Q: What does r2SCAN+rVV10 give for a CuInP2S6-type monolayer of CuInP2S6 (at +4% biaxial strain, uniform polarization reversal at fixed lattice, starting with the dipole pointing up, s is the path length over all atoms) (remark: not checked against measurements)?
A: The energy relative to the start at s = 0.36 Å is 44.9 meV per 10-atom cell, the energy relative to the start at s = 0.79 Å is 190.4 meV per 10-atom cell, the energy relative to the start at s = 1.22 Å is 248.6 meV per 10-atom cell, the energy relative to the start at s = 1.55 Å is 250.7 meV per 10-atom cell, the energy relative to the start at s = 2.04 Å is 249.6 meV per 10-atom cell and the energy relative to the start at s = 2.34 Å is 247.9 meV per 10-atom cell.